DFT results

Crystal & Space group & Functional & Electron mean free path at room temperature [nm] \\
\hline
N$_2$ScZr & P4/mmm & phonons alone in PBEsol, at 300 K & 11.6 \\
Er$_6$LiS$_8$ & Fm-3m & phonons alone in PBEsol, at 300 K & 11.6 \\